## NiAg2Al4 (I4mm), Ni_Ag (q = 0) defect (site 2 of 2), 35-atom supercell, elemental reference states
DFT-r2SCAN results
defect formation enthalpy ΔHf: -0.69 eV

## ScCoGa3 (Pm-3m), Sc_Ga (q = 0) defect (14-fold site), 30-atom supercell, elemental reference states
MACE-MPA-0 (machine-learned potential) results
defect formation enthalpy ΔHf: -0.08 eV

## W2Ir9Pt (P4/mmm), V_Pt (q = 0) defect, 48-atom supercell, elemental reference states
DFT-PBEsol results
defect formation enthalpy ΔHf: 1.71 eV

## In3Ga3P4Sb2 (P1), Sb_Ga (q = 0) defect (next to 1 In, 1 P and 2 Sb), 36-atom supercell, elemental reference states
DFT-r2SCAN results
defect formation enthalpy ΔHf: 1.37 eV

## Ca2YAu3 (Cmmm), neutral Au-on-Y antisite, 24-atom cell, from the pure elements
vdW-DF2 results
remark: doubtful: it includes the strain energy of another functional's geometry
defect formation enthalpy ΔHf: 0.59 eV

## CaLa9Y2 (P4/mmm), V_Y (q = 0) defect, 24-atom supercell, elemental reference states
WC results
remark: doubtful: it includes the strain energy of another functional's geometry
defect formation enthalpy ΔHf: 2.35 eV

## WSe2 (tungsten(IV) selenide) (P-6m2), V_W (q = 0) defect (site 1 of 3), selenium-rich, 36 atoms/cell
DFT-r2SCAN results
remark: doubtful: it includes the strain energy of another functional's geometry
defect formation enthalpy ΔHf: 3.15 eV

## Ti6NO2 (P-31m), O_i (q = 0) defect, 27-atom supercell, elemental reference states
DFT-PBEsol results
defect formation enthalpy ΔHf: -4.86 eV